DFT results

According to r²SCAN+rVV10, trigonal La<sub>2</sub>SiF<sub>2</sub> (P-3m1, #164) has a crystal density of 5.17 g/cm³, an energy above the convex hull of competing phases of 90 meV atom⁻¹ and an E<sub>coh</sub> of 5.69 eV atom⁻¹.
At the r²SCAN level, triclinic FeVSi<sub>22</sub>O<sub>48</sub> (P1, #1) shows a crystal density of 2.67 g/cm³ and an E<sub>coh</sub> of 6.38 eV atom⁻¹.
At the r²SCAN+rVV10 level, monoclinic Cs<sub>2</sub>InRhTe<sub>2</sub>Se<sub>2</sub> (P2/m, #10) shows a crystal density of 5.82 g/cm³, an energy above the convex hull of competing phases of 121 meV atom⁻¹ and an E<sub>coh</sub> of 3.39 eV atom⁻¹.
At the r²SCANh level, triclinic Ba<sub>6</sub>Mo<sub>5</sub>O<sub>20</sub>(BO<sub>3</sub>) (P-1, #2) shows a crystal density of 4.72 g/cm³ and an energy above the convex hull of competing phases of 46 meV atom⁻¹.
At the r²SCAN level, tetragonal PbZr<sub>2</sub>O<sub>2</sub> (I4/mmm, #139) shows a crystal density of 8.59 g/cm³, an energy above the convex hull of competing phases of 106 meV atom⁻¹, an E<sub>coh</sub> of 6.24 eV atom⁻¹ and a total density of states (TDOS) at E<sub>F</sub> of 0.48 per eV per atom.
According to r²SCAN, triclinic KLa<sub>8</sub>AlTi<sub>3</sub>Ta<sub>8</sub>O<sub>40</sub> (P-1, #2) has a crystal density of 6.05 g/cm³, an energy above the convex hull of competing phases of 114 meV atom⁻¹ and an E<sub>coh</sub> of 7.07 eV atom⁻¹.
According to r²SCAN, paradamite (Zn<sub>2</sub>(AsO<sub>4</sub>)(OH)) has a crystal density of 4.59 g/cm³, an energy above the convex hull of competing phases of -16 meV atom⁻¹ and an E<sub>coh</sub> of 3.97 eV atom⁻¹. In the lab, it shows a density of 4.67 g/cm³ (paradamite, X-ray density from cell).
According to r²SCAN+rVV10, Ti9Cd2Tl2Al2C5 (R3m) has a crystal density of 6.61 g/cm³, an energy above the convex hull of competing phases of 36 meV atom⁻¹, an E<sub>coh</sub> of 5.56 eV atom⁻¹ and a total density of states (TDOS) at E<sub>F</sub> of 0.37 per eV per atom.
At the r²SCAN level, monoclinic SrSiN<sub>2</sub> (P2<sub>1</sub>/c, #14) shows a crystal density of 4.33 g/cm³, an energy above the convex hull of competing phases of -90 meV atom⁻¹ and an E<sub>coh</sub> of 5.40 eV atom⁻¹.
At the r²SCAN level, orthorhombic Y<sub>2</sub>PbSnGe<sub>2</sub> (Pmmn, #59) shows a crystal density of 7.23 g/cm³, an E<sub>coh</sub> of 4.28 eV atom⁻¹ and a total density of states (TDOS) at E<sub>F</sub> of 0.452 per eV per atom.
According to r²SCAN, trigonal Y<sub>3</sub>Hg<sub>2</sub>Ga<sub>4</sub>Ge<sub>2</sub> (P-3m1, #164) has a crystal density of 7.54 g/cm³, an energy above the convex hull of competing phases of 110 meV atom⁻¹, an E<sub>coh</sub> of 3.45 eV atom⁻¹ and a total density of states (TDOS) at E<sub>F</sub> of 0.33 per eV per atom.
At the r²SCAN+rVV10 level, trigonal ordered Hg<sub>0.25</sub>Zn<sub>0.75</sub>Te (P3m1, #156) shows a crystal density of 6.34 g/cm³, an energy above the convex hull of competing phases of 22 meV atom⁻¹ and an E<sub>coh</sub> of 2.39 eV atom⁻¹.
At the r²SCAN+rVV10 level, trigonal Sr<sub>4</sub>C<sub>26</sub>O<sub>3</sub>(CO<sub>3</sub>) (P321, #150) shows a crystal density of 2.98 g/cm³, an energy above the convex hull of competing phases of 101 meV atom⁻¹, an E<sub>coh</sub> of 7.03 eV atom⁻¹ and a total density of states (TDOS) at E<sub>F</sub> of 0.11 per eV per atom.
At the r²SCAN+rVV10 level, NiRhBi4 (P21/c) shows a crystal density of 11.70 g/cm³, an energy above the convex hull of competing phases of 78 meV atom⁻¹, an E<sub>coh</sub> of 3.53 eV atom⁻¹ and a total density of states (TDOS) at E<sub>F</sub> of 0.62 per eV per atom.
At the r²SCAN+U level, tetragonal magnesium orthotitanate shows a crystal density of 3.54 g/cm³ and an energy above the convex hull of competing phases of 4 meV atom⁻¹. Experiment gives it a density of 3.52 g/cm³ (tetragonal).
According to r²SCAN, tetragonal Mn<sub>9</sub>Ge (P4/m, #83) has a crystal density of 6.58 g/cm³, an energy above the convex hull of competing phases of 18 meV atom⁻¹, an E<sub>coh</sub> of 3.34 eV atom⁻¹ and a total density of states (TDOS) at E<sub>F</sub> of 0.55 per eV per atom.
At the r²SCAN level, monoclinic Ca<sub>7</sub>H<sub>12</sub>F<sub>2</sub> (C2/m, #12) shows a crystal density of 1.97 g/cm³, an energy above the convex hull of competing phases of 23 meV atom⁻¹ and an E<sub>coh</sub> of 3.27 eV atom⁻¹.
At the r²SCAN level, orthorhombic Ni<sub>4</sub>Pd<sub>5</sub> (Immm, #71) shows a crystal density of 10.66 g/cm³, an energy above the convex hull of competing phases of 30 meV atom⁻¹, an E<sub>coh</sub> of 4.33 eV atom⁻¹ and a total density of states (TDOS) at E<sub>F</sub> of 0.96 per eV per atom.
At the r²SCAN level, C15 ZrMo2 (Fd-3m) shows a crystal density of 8.60 g/cm³, an energy above the convex hull of competing phases of -107 meV atom⁻¹, an E<sub>coh</sub> of 5.77 eV atom⁻¹ and a total density of states (TDOS) at E<sub>F</sub> of 0.50 per eV per atom. In the lab, it shows a density of 8605 kg/m³ (C15 Laves, polycrystal, X-ray density).
According to r²SCAN, SnO2 (Pbcn) has a crystal density of 6.96 g/cm³, an energy above the convex hull of competing phases of 15 meV atom⁻¹ and an E<sub>coh</sub> of 4.79 eV atom⁻¹. Experiment gives SnO2 (P42/mnm) a cohesive energy of 4.76 eV per atom (heats of formation). Experiment gives SnO2 (rutile, P42/mnm) a density of 6.85 g/cm³.
According to r²SCAN, rhombohedral Fe<sub>3</sub>CoSi<sub>4</sub> (R3, #146) has a crystal density of 6.51 g/cm³, an energy above the convex hull of competing phases of -2 meV atom⁻¹, an E<sub>coh</sub> of 5.01 eV atom⁻¹ and a total density of states (TDOS) at E<sub>F</sub> of 0.40 per eV per atom.
At the r²SCAN level, SiTeO4 (P21/m) shows a crystal density of 4.36 g/cm³, an energy above the convex hull of competing phases of 58 meV atom⁻¹ and an E<sub>coh</sub> of 5.03 eV atom⁻¹.
At the r²SCAN level, triclinic HfZr<sub>35</sub>Ni<sub>11</sub>N<sub>12</sub>Po (P1, #1) shows a crystal density of 7.41 g/cm³, an energy above the convex hull of competing phases of 26 meV atom⁻¹, an E<sub>coh</sub> of 6.30 eV atom⁻¹ and a total density of states (TDOS) at E<sub>F</sub> of 0.51 per eV per atom.
According to r²SCAN+rVV10, monoclinic B<sub>3</sub>ON<sub>2</sub>F (P2<sub>1</sub>, #4) has a crystal density of 2.22 g/cm³, an energy above the convex hull of competing phases of 27 meV atom⁻¹ and an E<sub>coh</sub> of 6.58 eV atom⁻¹.